Task: estimate the DFT-r2SCAN result for W$_2$Ta (Fmmm, No. 69).
Answer: shear modulus 111 GPa, Young's modulus 295 GPa, Poisson ratio 0.32, density 18.4 g/cm³, hydrostatic bulk modulus 278 GPa and universal anisotropy index 0.17

Q: What does r²SCAN+rVV10 give for CsSb$_2$Br$_7$ (P$\bar{1}$, No. 2)?
A: The formation energy is -0.98 eV per atom.

Task: estimate the r²SCAN+U result for PdPuO4 (P21/c).
Answer: magnetic moment 0.00 μB per atom

Task: estimate the r²SCAN+rVV10 result for RbCuZnSe2 (Cmme).
Answer: field gradient Vzz (Se) 5.82 ×10²¹ V/m² and field gradient's asymmetry (Se) 0.05

Q: What does DFT-r2SCAN give for Pd$_2$ScY (P4/mmm, No. 123)?
A: The field gradient Vzz (Pd) is -0.89 ×10²¹ V/m², the field gradient's asymmetry (Pd) is 0.00, the quadrupole coupling size (Pd) is 14.2 MHz and the highest NQR line (Pd) is 4.25 MHz.

Task: estimate the DFT-r2SCAN result for the 99Ru Mössbauer effect in Zn$_2$RuMg (P4/mmm, No. 123).
Answer: isomer shift against Ru metal (Ru) -0.63 mm/s, quadrupole coupling (Ru) 0.27 mm/s, field gradient Vzz (Ru) 3.52 ×10²¹ V/m² and field gradient's asymmetry (Ru) 0.00

Task: estimate the DFT-r2SCAN result for CoTa$_4$P (P4/mcc, No. 124).
Answer: states at Fermi level with spin-orbit coupling 0.42 per eV per atom and cohesive energy with spin-orbit coupling 6.83 eV/atom

Q: What does DFT-r2SCAN give for PtSrGeSi (Cmcm, No. 63)?
A: The states at the Fermi level is 0.39 per eV per atom.

Task: estimate the DFT-HSE06 result for Mo$_6$SrTe$_6$ (P$\bar{6}$, No. 174).
Answer: calculated band gap with spin-orbit coupling 0.00 eV

Task: estimate the DFT-r2SCAN result for Ta$_3$MnS$_6$ (P6$_3$22, No. 182).
Answer: volume 18.3 Å³ per atom

Q: What does DFT-r2SCAN give for Rh$_5$WMg$_4$ (P4/mmm, No. 123)?
A: The calculated band gap is 0.00 eV.

Task: estimate the DFT-r2SCAN result for Ag3InAl (P21/c).
Answer: electrons per atom (filled shells, Al 3p) 2.5 and band centre from the Fermi level (filled shells, Al 3p) -3.69 eV

Q: What does DFT-HSE06 give for TiTlLi$_3$S$_4$ (P$\bar{4}$3m, No. 215)?
A: The calculated least direct gap is 3.60 eV, the calculated band gap with spin-orbit coupling is 3.51 eV and the calculated least direct gap with spin-orbit coupling is 3.51 eV.

Q: What does DFT-r2SCAN give for YbNi2 (Fd-3m)?
A: The mean Bader charge (Yb) is 1.24 e and the mean Bader charge (Ni) is -0.62 e.

Q: What does DFT-r2SCAN give for In3Ga3Sn (R-3)?
A: The states at the Fermi level is 0.36 per eV per atom.

Task: estimate the DFT-r2SCAN result for GaRhCa$_4$ (C2/c, No. 15).
Answer: states at the Fermi level 0.37 per eV per atom

Q: What does DFT-r2SCAN give for Sc$_4$YLa (Cmcm, No. 63)?
A: The elastic constant (C11) is 99.2 GPa, the elastic constant (C12) is 13.5 GPa, the elastic constant (C13) is 12.8 GPa, the elastic constant (C22) is 99.4 GPa, the elastic constant (C23) is 20.7 GPa and the elastic constant (C33) is 99.4 GPa.

Task: estimate the DFT-r2SCAN result for TiZr (Amm2, No. 38).
Answer: nearest neighbours (Ti–Ti) 2.91 Å and nearest neighbours (Zr–Ti) 2.93 Å

Task: estimate the DFT-r2SCAN result for Li2AgTcF8 (Cmmm).
Answer: magnetic moment 0.00 μB per atom

Q: What does r²SCAN+rVV10 give for H3 K1 Rb2 (Immm, #71)?
A: The hole mass (along a) is 1.2 m_e, the hole mass (along b) is 1.2 m_e and the hole mass (along c) is 1.5 m_e.

Q: What does DFT-r2SCAN give for Sn$_4$Mg$_6$Ba (P$\bar{6}$m2, No. 187)?
A: The mean interband ε2 from 800 to 2500 nm is 24.

Q: What does r²SCAN shifted to the HSE06 gap give for Mo$_2$YLiO$_8$ (P$\bar{1}$, No. 2)?
A: The refractive index at long wavelengths is 2.06, the electronic permittivity is 4.23, the refractive index at 589 nm is 2.11, the birefringence at long wavelengths is 0.019, the birefringence at 589 nm is 0.020 and the Abbe number is 28.

Q: What does DFT-r2SCAN give for MoScB$_3$ (Cmcm, No. 63)?
A: The mean Bader basin volume (Sc) is 8.7 Å³, the mean Bader basin volume (Mo) is 13.4 Å³ and the mean Bader basin volume (B) is 9.2 Å³.

Q: What does DFT-r2SCAN give for Sc$_5$YS$_6$ (C2/m, No. 12)?
A: The elastic constant (C46) is 34.5 GPa.